Calculated properties

| Formula | System | Method | Remark | Result |
|---|---|---|---|---|
| amorphous In-Ga oxide (In:Ga = 2:1) | O atom (bonded to 2 In and 2 Ga; 3.41 Å from the defect) at an O vacancy (charge 0; the missing O was bonded to 4 In; nearest metals In at 1.7 Å, In at 1.9 Å, In at 2.3 Å, In at 2.4 Å and Ga at 3.5 Å) | r²SCAN | not checked against measurements; a learned potential made the glass; it may ionize in a larger cell; with the core hole its sign may differ | initial-state O 1s core-level binding energy shift relative to the O average in the defect-free film 0.15 eV; initial-state contribution to the O 1s binding energy shift, referenced to the same atom with no defect present 0.09 eV |
| amorphous In-Ga-Zn oxide (In:Ga:Zn = 5:1:6) | O atom (bonded to 1 In and 3 Zn; 3.49 Å from the defect) (the lower in coupling of 2 such) at an O vacancy with one H 3.7 Å away (charge -1; as H on metal; the missing O was bonded to 2 In and 2 Zn; the metals nearest to the vacant site are Zn at 1.8 Å, In at 2.0 Å, Zn at 2.3 Å, In at 2.7 Å and In at 3.4 Å) | HSE06 on r²SCAN geometries | such values missed their lab check; a learned potential made the glass; it may ionize in a larger cell; metals trap two of the electrons, and in HSE06 such forms are almost never as stable as charge +1 | C_Q(¹⁷O) 1.45 MHz |
| GaN | indium–lithium complex (In_Ga–Li_Ga), charge 0, spin 1, about C1 symmetry, nucleus: Ga with 4 N at 1.91 to 1.96 Å, 1.96 Å from the atom with the most spin | r²SCAN on HSE06 geometries | - | ⁶⁹Ga quadrupolar coupling constant CQ 14.0 MHz; spin density integrated over the atom's Voronoi cell -0.005 electrons |
| amorphous gallium-zinc oxide (1:1 Ga:Zn) | Zn atom (bonded to 4 O; 3.50 Å from the defect) at an O vacancy holding one H (charge -1; as H on metal; the missing O was bonded to 2 Ga and 1 Zn; nearest metals Ga at 1.2 Å, Ga at 1.8 Å, Zn at 2.1 Å, Ga at 3.4 Å and Ga at 3.7 Å) | r²SCAN | not checked against measurements; a learned potential made the glass; metals trap two of the electrons; without the cell's charged background, about 0.2 eV higher per unit of positive charge; with the core hole its sign may differ | initial-state Zn 1s core-level binding energy shift relative to the Zn average in the defect-free film 0.21 eV; initial-state contribution to the Zn 1s binding energy shift, referenced to the same atom with no defect present 0.24 eV |